Simulation summary

compound & case & method & remark & mean number of cations bound to F & mean bond length of F [Å] & mean Bader charge of F [e] & mean number of cations bound to N & mean bond length of N [Å] & mean Bader charge of N [e] \\
\hline
free-standing (100) slab of polar orthorhombic (Pca21) Hf$_{0.5}$Zr$_{0.5}$O$_{2}$ with 6 cation layers & polar axis c, Hf and Zr in alternate planes, 1×2 cell, bare, doped with 1 N for O and 1 F for O per 51 Å² cell, dopants in the second cation layer at the face with the lower vacuum level before doping & r2SCAN+rVV10 & not checked against measurements; the doped film is only metastable & 2 & 2.160 & -0.81 & 4 & 2.140 & -1.66 \\